Calculated properties

crystal	space group	system	method	remark	E_vac − E_F [eV]
HfTaSi	-	(001)-oriented slab, about 7 Å thick (on the ordered crystal's own axes)	r2SCAN	-	3.19
CaMgAu2	R-3m	(11-20) surface, 7.0 Å film	PBEsol	-	3.18
WIr3Co2	-	(110)-oriented slab, about 8 Å thick (on the ordered crystal's own axes)	HSE06	doubtful	4.76
In5P4As	R-3m	(11-20) surface, 3.9 Å film	PBEsol	-	4.68
Ga2Al3O8	C2/m	(100) surface, 9.0 Å film	OFR2	-	6.69
tetragonal Zr8Bi	I4/mmm, #139	(001)-oriented surface, 8.4 Å film	PBEsol	-	3.72
Cs2NaTiCl6	Fm-3m	(110) surface, 10.9 Å film	LDA	-	3.90
Ti5Ir6Zn	Immm	(001) surface, 12.3 Å film	HSE12s	-	4.70
Sc5Ag4Zn	P4/mmm	(110) surface, 7.2 Å film	HISS	-	3.70
YZr2Zn	P4mm	(110) surface, 9.3 Å film	r2SCAN+SOC	-	3.37
tetragonal ordered InP0.2As0.8	I4/mmm, #139	(100)-oriented surface, 4.0 Å film	HSE06	-	4.65
YMn2GeSi	-	(100)-oriented slab, about 8 Å thick, with Fe for the outermost Mn	r2SCAN	doubtful	4.20